Calculated properties

We ran HSE on a neutral N vacancy (site 3 of 4) in TaW3N4 [Pmm2] (32-atom cell) and found that its density of states within about 0.4 eV of the Fermi level is 0.328 states/eV per atom. When a neutral Ti vacancy (site 2 of 3) in Ti5TaN6 [C2/m] (36-atom cell) is calculated with BEEF-vdW, the density of states within about 0.4 eV of the Fermi level is 0.405 states/eV per atom. We ran r²SCAN on neutral Ga on the Ti site (site 2 of 2) in GaTi4SiC2 [P-6m2] (supercell size: 32 atoms) and found that its density of states within about 0.4 eV of the Fermi level is 0.343 states/eV per atom. We ran GGA-PBEsol on F substituting for O in IrO2 [Pa-3] (12.5% F) and found that its density of states within about 0.4 eV of the Fermi level is 0.572 states/eV per atom. We ran r²SCAN on the cadmium arsenide CdAs4 [P21/c] and found that its density of states within about 0.4 eV of the Fermi level is 0.064 states/eV per atom. We ran r2SCAN+SOC on Sn replacing In in cobalt indium selenide Co4InSe8 [F-43m] (1/4 substitution) and found that its density of states within about 0.4 eV of the Fermi level is 0.501 states/eV per atom. We ran GGA-PBEsol on the Ru-Ni compound RuNi [P3m1] and found that its density of states within about 0.4 eV of the Fermi level is 1.368 states/eV per atom. When Ge3Sn2Pb3 [Fmm2] is calculated with AM05, the density of states within about 0.4 eV of the Fermi level is 0.201 states/eV per atom. When Au replacing Pd in Pd-Ga compound PdGa5 [I4/mcm] (1/4 substitution) is calculated with MS1 (remark: doubtful), the density of states within about 0.4 eV of the Fermi level is 0.220 states/eV per atom. When Sb replacing Si in Rh6SrGe3Si [P-6m2] (1/6 substitution) is calculated with MS1, the density of states within about 0.4 eV of the Fermi level is 0.394 states/eV per atom. We ran BEEF-vdW on Ag replacing Rh (next to 10 Co and 2 Rh) in Rh-Co compound Rh3Co7 [Cm] (1/9 substitution) and found that its density of states within about 0.4 eV of the Fermi level is 1.091 states/eV per atom, its spin polarisation near the Fermi level is -40.51 %, its net spin moment of the cell is 41.81 μB and its largest spin moment on one atom is 1.826 μB. When the scandium hafnium nitride Sc4HfN5 [Immm] is calculated with HSE, the density of states within about 0.4 eV of the Fermi level is 0.120 states/eV per atom.